Computed values

Task: estimate the r²SCAN result for Zr8Al32C32O (P3m1) (NSP calculation).
Answer: theoretical E_gap 0.00 eV

Q: What does HSE give for alpha′-hafnium molybdate?
A: The theoretical E_gap is 4.88 eV.